1. C8H14I2N2 (Cmce): r2SCAN+rVV10 shifted to the HSE06 gap refractive index na at 589 nm 2.23, nb(589 nm) 1.99, refractive index nc at 589 nm 1.97
2. BiTlGeS3 (P21/m): r2SCAN+rVV10 shifted to the HSE06 gap n (λ = 589 nm, E at 6° to c) 3.87, refractive index at 589 nm nearly normal to the bc plane 4.11, nb(589 nm) 4.61
3. NpCdO4 (Cmmm): r2SCAN shifted to the HSE06 gap refractive index na at 589 nm 2.28, nb(589 nm) 2.01, refractive index nc at 589 nm 2.36
4. RbAgS2O8 (C2/m): r2SCAN shifted to the HSE06 gap n(589 nm) at 15° from the a axis 1.80, n (λ = 589 nm, E at 12° to c) 1.76, nb(589 nm) 5.03
5. Cr2AlNa3Se6 (C2/m): r2SCAN shifted to the HSE06 gap refractive index along c* at a wavelength of 589 nm 2.81, refractive index na at 589 nm 3.37, nb(589 nm) 3.38
6. AlGeTe (R-3m): r2SCAN+rVV10 shifted to the HSE06 gap n⊥c (λ = 589 nm) 3.43, refractive index nc at 589 nm 3.20
7. MgEuSi2O6 (C2/c): r2SCAN shifted to the HSE06 gap n (λ = 589 nm, E at 37° to c) 1.71, nb(589 nm) 1.72, n(589 nm) at 51° from the a axis 1.73
8. PdAc2RaO5 (P4/mbm): r2SCAN shifted to the HSE06 gap n⊥c (λ = 589 nm) 2.15, refractive index nc at 589 nm 2.21
9. Mg7CaSi8O24 (P1): r2SCAN shifted to the HSE06 gap n(589 nm) at 39° from the a axis 1.63, nb(589 nm) 1.64, n (λ = 589 nm, E at 26° to c) 1.65
10. CaSeO3 (P21/m): r2SCAN shifted to the HSE06 gap n (λ = 589 nm, E at 54° to c) 1.82, nb(589 nm) 1.94, n(589 nm) at 33° from the a axis 1.99
11. Ni2SrS4 (P21/m): r2SCAN shifted to the HSE06 gap n (λ = 589 nm, E at 4° to c) 3.19, nb(589 nm) 3.41, refractive index at 589 nm nearly normal to the bc plane 4.11
12. C8H9NO (P-1): r2SCAN+rVV10 shifted to the HSE06 gap n (λ = 589 nm, E at 39° to c) 1.52, n(589 nm) at 5° from the a axis 1.83, refractive index n at 31° from [010] (λ = 589 nm) 2.08
13. FrSrSb (P4/nmm): r2SCAN+rVV10 shifted to the HSE06 gap n⊥c (λ = 589 nm) 3.15, refractive index nc at 589 nm 3.58
14. TcLa7Br12 (R-3): r2SCAN+rVV10 shifted to the HSE06 gap n⊥c (λ = 589 nm) 2.53, refractive index nc at 589 nm 2.32
15. ScAgBaS3 (P21/m): r2SCAN shifted to the HSE06 gap n(589 nm) at 25° from the a axis 2.62, nb(589 nm) 2.72, n (λ = 589 nm, E at 43° to c) 2.75
16. TlAlPo2 (I4/mcm): r2SCAN+rVV10 shifted to the HSE06 gap n⊥c (λ = 589 nm) 4.18, refractive index nc at 589 nm 4.64
17. Tl2MgNpSe4 (P2/m): r2SCAN+rVV10 shifted to the HSE06 gap nb(589 nm) 3.21, n(589 nm) at 47° from the a axis 3.24, n (λ = 589 nm, E at 30° to c) 3.56
18. C16H16CuN2S4 (P21/c): r2SCAN+rVV10 shifted to the HSE06 gap n (λ = 589 nm, E at 32° to c) 1.76, nb(589 nm) 2.00, n(589 nm) at 44° from the a axis 2.16
19. PuBaCsCl6 (P-31c): r2SCAN+rVV10 shifted to the HSE06 gap n⊥c (λ = 589 nm) 1.60, refractive index nc at 589 nm 1.57
20. Cs3LaNp2Se6 (C2/m): r2SCAN+rVV10 shifted to the HSE06 gap refractive index along c* at a wavelength of 589 nm 2.30, refractive index na at 589 nm 2.81, nb(589 nm) 2.81
21. IrTl2Br2F4 (C2/m): r2SCAN+rVV10 shifted to the HSE06 gap n (λ = 589 nm, E at 26° to c) 1.99, nb(589 nm) 2.04, n(589 nm) at 24° from the a axis 2.30
22. C15H18O7 (P21): r2SCAN+rVV10 shifted to the HSE06 gap n (λ = 589 nm, E at 45° to c) 1.58, nb(589 nm) 1.67, n(589 nm) at 27° from the a axis 1.68
23. AmFeCuBaO5 (P4mm): r2SCAN+U shifted to the HSE06 gap n⊥c (λ = 589 nm) 4.03, refractive index nc at 589 nm 2.49
24. Mg2BaAs2 (Pnma): r2SCAN+rVV10 shifted to the HSE06 gap refractive index na at 589 nm 3.35, nb(589 nm) 3.29, refractive index nc at 589 nm 3.36